gaseous Ga(allyl)Me, name: (allyl)(methyl)gallium by binary-encounter-Bethe (BEB) theory on Hartree-Fock orbitals with an ωB97M-V threshold (remark: not checked against measurements) → electron-impact TICS at 50 eV 13.4 Å², electron-impact TICS at 70 eV 13.9 Å², electron-impact TICS at 100 eV 13.4 Å², electron-impact TICS at 200 eV 10.6 Å², electron-impact TICS at 500 eV 6.34 Å², electron-impact TICS at 1000 eV 3.91 Å²
gaseous Ni(CO)3(NCMe), name: (acetonitrile)tricarbonylnickel by binary-encounter-Bethe (BEB) theory on Hartree-Fock orbitals with an ωB97M-V threshold (remark: not checked against measurements; its ionization threshold is unsure; Hartree-Fock's electronic state may differ from DFT's) → electron-impact TICS at 50 eV 14.5 Å², electron-impact TICS at 70 eV 16.5 Å², electron-impact TICS at 100 eV 17.2 Å², electron-impact TICS at 200 eV 15.3 Å², electron-impact TICS at 500 eV 9.95 Å², electron-impact TICS at 1000 eV 6.33 Å²
gaseous TaClBr2, name: dibromochlorotantalum by binary-encounter-Bethe (BEB) theory on Hartree-Fock orbitals with an ωB97M-V threshold (remark: not checked against measurements; Hartree-Fock's electronic state may differ from DFT's; a ground state's spin is unsure) → electron-impact TICS at 50 eV 14.7 Å², electron-impact TICS at 70 eV 15.0 Å², electron-impact TICS at 100 eV 14.2 Å², electron-impact TICS at 200 eV 10.9 Å², electron-impact TICS at 500 eV 6.19 Å², electron-impact TICS at 1000 eV 3.71 Å²
gaseous InMe(NEtMe), name: (ethylmethylamido)(methyl)indium by binary-encounter-Bethe (BEB) theory on Hartree-Fock orbitals with an ωB97M-V threshold (remark: not checked against measurements) → electron-impact TICS at 50 eV 16.8 Å², electron-impact TICS at 70 eV 17.8 Å², electron-impact TICS at 100 eV 17.3 Å², electron-impact TICS at 200 eV 13.9 Å², electron-impact TICS at 500 eV 8.27 Å², electron-impact TICS at 1000 eV 5.06 Å²
gaseous RuI(CO)4, name: tetracarbonyliodoruthenium by binary-encounter-Bethe (BEB) theory on Hartree-Fock orbitals with an ωB97M-V threshold (remark: not checked against measurements; Hartree-Fock's electronic state may differ from DFT's) → electron-impact TICS at 50 eV 17.7 Å², electron-impact TICS at 70 eV 19.1 Å², electron-impact TICS at 100 eV 19.0 Å², electron-impact TICS at 200 eV 15.7 Å², electron-impact TICS at 500 eV 9.54 Å², electron-impact TICS at 1000 eV 5.88 Å²
gaseous Ti(NMe2)(OH), name: (dimethylamido)(hydroxo)titanium by binary-encounter-Bethe (BEB) theory on Hartree-Fock orbitals with an ωB97M-V threshold (remark: not checked against measurements; Hartree-Fock's electronic state may differ from DFT's) → electron-impact TICS at 50 eV 12.5 Å², electron-impact TICS at 70 eV 13.4 Å², electron-impact TICS at 100 eV 13.2 Å², electron-impact TICS at 200 eV 10.8 Å², electron-impact TICS at 500 eV 6.48 Å², electron-impact TICS at 1000 eV 3.97 Å²
gaseous Ti(SH), name: (sulfanyl)titanium by binary-encounter-Bethe (BEB) theory on Hartree-Fock orbitals with an ωB97M-V threshold (remark: not checked against measurements; its ionization threshold is unsure; Hartree-Fock's electronic state may differ from DFT's) → electron-impact TICS at 50 eV 9.02 Å², electron-impact TICS at 70 eV 8.88 Å², electron-impact TICS at 100 eV 8.21 Å², electron-impact TICS at 200 eV 6.16 Å², electron-impact TICS at 500 eV 3.51 Å², electron-impact TICS at 1000 eV 2.11 Å²
gaseous Rh(dmae)2, name: bis(2-dimethylaminoethoxo)rhodium by binary-encounter-Bethe (BEB) theory on Hartree-Fock orbitals with an ωB97M-V threshold (remark: not checked against measurements; Hartree-Fock's electronic state may differ from DFT's) → electron-impact TICS at 50 eV 30.4 Å², electron-impact TICS at 70 eV 33.0 Å², electron-impact TICS at 100 eV 32.9 Å², electron-impact TICS at 200 eV 27.0 Å², electron-impact TICS at 500 eV 16.2 Å², electron-impact TICS at 1000 eV 9.94 Å²